Simulation summary

We ran r2SCAN+U on Mn<sub>3</sub>OF<sub>5</sub> [C2/m] and found that its mean phonon frequency (Mn) is 226 cm-1, its mean phonon frequency (O) is 407 cm-1 and its mean phonon frequency (F) is 266 cm-1. We ran r2SCAN+rVV10 on C<sub>6</sub>H<sub>4</sub>CdN<sub>4</sub>S<sub>2</sub> [P2<sub>1</sub>/m] and found that its mean phonon frequency (Cd) is 103 cm-1, its mean phonon frequency (C) is 819 cm-1, its mean phonon frequency (N) is 627 cm-1, its mean phonon frequency (H) is 1679 cm-1 and its mean phonon frequency (S) is 231 cm-1. When Ca<sub>3</sub>EuBr<sub>8</sub> [R-3m] is calculated with r2SCAN+rVV10, the mean phonon frequency (Ca) is 175 cm-1, the mean phonon frequency (Eu) is 86 cm-1 and the mean phonon frequency (Br) is 98 cm-1. When CrH<sub>2</sub>C<sub>4</sub>PO<sub>4</sub> [Cmce] is calculated with r2SCAN+rVV10, the mean phonon frequency (Cr) is 394 cm-1, the mean phonon frequency (H) is 1279 cm-1, the mean phonon frequency (C) is 759 cm-1, the mean phonon frequency (P) is 313 cm-1 and the mean phonon frequency (O) is 458 cm-1. We ran r2SCAN meta-GGA on AgAuTeS3 [P21/m] and found that its mean phonon frequency (Ag) is 72 cm-1, its mean phonon frequency (Au) is 110 cm-1, its mean phonon frequency (Te) is 115 cm-1 and its mean phonon frequency (S) is 249 cm-1. We ran r2SCAN meta-GGA on La2SF4 [R-3m] and found that its mean phonon frequency (La) is 131 cm-1, its mean phonon frequency (S) is 200 cm-1 and its mean phonon frequency (F) is 269 cm-1. We ran r2SCAN+rVV10 on RhF<sub>4</sub> [P2<sub>1</sub>/c] and found that its mean phonon frequency (Rh) is 264 cm-1 and its mean phonon frequency (F) is 338 cm-1. When NaCl-type MnN is calculated with r2SCAN meta-GGA, the mean phonon frequency (Mn) is 228 cm-1 and the mean phonon frequency (N) is 415 cm-1. We ran r2SCAN+U on rhombohedral GdCr<sub>3</sub>(BO<sub>3</sub>)<sub>4</sub> and found that its mean phonon frequency (Gd) is 121 cm-1, its mean phonon frequency (Cr) is 326 cm-1, its mean phonon frequency (B) is 897 cm-1 and its mean phonon frequency (O) is 528 cm-1. We ran r2SCAN meta-GGA on B2SO6 [Ibam] and found that its mean phonon frequency (B) is 781 cm-1, its mean phonon frequency (S) is 699 cm-1 and its mean phonon frequency (O) is 580 cm-1. When GeSi7O16 [P3121] is calculated with r2SCAN meta-GGA, the mean phonon frequency (Ge) is 311 cm-1, the mean phonon frequency (Si) is 605 cm-1 and the mean phonon frequency (O) is 540 cm-1. We ran r2SCAN+rVV10 on cotunnite-type EuCl<sub>2</sub> and found that its mean phonon frequency (Eu) is 81 cm-1 and its mean phonon frequency (Cl) is 164 cm-1. We ran r2SCAN meta-GGA on Y<sub>3</sub>InO [Pm-3m] and found that its mean phonon frequency (Y) is 139 cm-1, its mean phonon frequency (In) is 104 cm-1 and its mean phonon frequency (O) is 342 cm-1. We ran r2SCAN meta-GGA on Heusler Ni<sub>2</sub>MnAl and found that its mean phonon frequency (Ni) is 186 cm-1, its mean phonon frequency (Mn) is 222 cm-1 and its mean phonon frequency (Al) is 295 cm-1. We ran r2SCAN meta-GGA on PdS<sub>2</sub>O<sub>7</sub> [P2<sub>1</sub>/c] and found that its mean phonon frequency (Pd) is 147 cm-1, its mean phonon frequency (S) is 662 cm-1 and its mean phonon frequency (O) is 513 cm-1. When YAu<sub>2</sub> [I4/mmm] is calculated with r2SCAN meta-GGA, the mean phonon frequency (Y) is 152 cm-1 and the mean phonon frequency (Au) is 73 cm-1.